DFT results

Compound	Theory	Remark	n-type Schottky barrier [eV]	p-type Schottky barrier [eV]	experiment
copper disulfide (100)/lithium telluride (111)	r2SCAN+rVV10 with HSE06 band edges	this method failed a lab check: a barrier's change between two metals on one substrate	2.88	0.0350	-
Im-3m Fe(110) on P42/mnm ZnF2(101), fit 3	r2SCAN+rVV10 with HSE06 band edges	this method failed a lab check: a barrier's change between two metals on one substrate	1.71	4.45	-
tantalum hemicarbide (0001)/MgO$_{2}$H$_{2}$(0001)	r2SCAN+rVV10 with HSE06 band edges	this method failed a lab check: a barrier's change between two metals on one substrate	1.59	4.96	-
copper(111)/tin dioxide (101), coincidence cell 2	r2SCAN+rVV10 with HSE06 band edges	this method failed a lab check: a barrier's change between two metals on one substrate	0.0217	2.83	Cu on SnO2: Schottky barrier for electrons 0.47 eV (298 K, photoresponse)
indium arsenide (100)–PdCoO$_{2}$ interface	r2SCAN with HSE06 band edges	this method failed a lab check: a barrier's change between two contacts on one III–V crystal; this method failed a lab check: a barrier's change between two nitrides or other such compounds on Si or Ge	-0.654	0.903	-
molybdenum(110)/CaGe$_{2}$O$_{5}$(010)	r2SCAN+rVV10 with HSE06 band edges	this method failed a lab check: a barrier's change between two metals on one substrate	0.428	4.24	-
RuO2 on Si(110)	r2SCAN with HSE06 band edges	this method failed a lab check: a barrier's change between two nitrides or other such compounds on Si or Ge	-0.0798	1.20	-
aluminum(111)/ML palladium diselenide junction	r2SCAN+rVV10 with HSE06 band edges	the sheet didn't stay whole; this method failed a lab check: a barrier's change between two contacts, against spectra	0.870	1.37	-
zirconium tritelluride (001)/germanium(100)	r2SCAN+rVV10 with HSE06 band edges	this method failed a lab check: a barrier's change between two metals on one substrate	0.688	-0.0169	-
CaSi on Ge(001)	r2SCAN with HSE06 band edges	-	0.480	0.172	-
Pm-3m MgAu(100) on Pna21 MgSiN2(100)	r2SCAN+rVV10 with HSE06 band edges	this method failed a lab check: a barrier's change between two metals on one substrate	2.83	2.76	-
SiGe(110)–tungsten disilicide interface	r2SCAN with HSE06 band edges	-	0.711	0.323	-
Bi$_{3}$Se$_{4}$(0001)/cadmium chloride (0001)	r2SCAN+rVV10 with HSE06 band edges	this method failed a lab check: a barrier's change between two metals on one substrate	0.988	3.87	-
hafnium ditelluride (0001)/rhombohedral alumina(01-12), coincidence cell 2	r2SCAN+rVV10 with HSE06 band edges	this method failed a lab check: a barrier's change between two metals on one substrate	5.06	3.14	-
hafnium diboride (0001)/aluminum nitride (0001)B, coincidence cell 2	r2SCAN+rVV10 with HSE06 band edges	this method failed a lab check: a barrier's change between two metals on one substrate	1.06	4.58	-
hafnium ditelluride/ML platinum ditelluride junction	r2SCAN+rVV10 with HSE06 band edges	this method failed a lab check: a barrier's change between two contacts, against spectra	0.838	-0.187	-